With r2SCAN+rVV10, we obtain for the GeSi₃(0001) surface in P-3m1 a specific surface energy of 1.42 J/m2. Calculations on the Fe₂Mn₄V₅(102) surface in P4/mmm with DFT (r2SCAN) yield a specific surface energy of 2.49 J/m2. With DFT (r2SCAN), we obtain for the PbO(100) surface in I4₁/a a specific surface energy of 0.33 J/m2. With r2SCAN+rVV10, we obtain for the W₃RbTe₃(21-30) surface in P6₃/m a specific surface energy of 0.33 J/m2. Calculations on the In₄Cd₈Ag₄TeSe₁₅(11-2) surface in Pm with DFT (r2SCAN) yield a specific surface energy of 0.37 J/m2. Calculations on the (110) surface of SrAg2GeS4 in Ama2 with r2SCAN+rVV10 yield a specific surface energy of 0.52 J/m2. Calculations on the Co₂Ge₃(0001) surface in P-3m1 with DFT (r2SCAN) yield a specific surface energy of 0.75 J/m2. With DFT (r2SCAN), we obtain for the Al₃GaO₆(21-1) surface in Pc a specific surface energy of 1.68 J/m2.